Q: What does r2SCAN give for the (101) surface plane of SrIrAl4Si2 (strontium iridium aluminum silicide) (space group P4/mmm, #123)?
A: The work function is 3.10 eV.

Q: What does r2SCAN give for spinel Co3Se4(100) surface (remark: may be polar)?
A: The surface energy is 0.70 J/m2.

Task: estimate the HSE06 result for HgCdTeSe (space group I2_12_12_1, #24).
Answer: calculated least direct gap 0.64 eV and calculated band gap with spin-orbit coupling 0.42 eV

Task: estimate the r2SCAN result for BaSiF6 (space group F-43m).
Answer: bulk modulus 34 GPa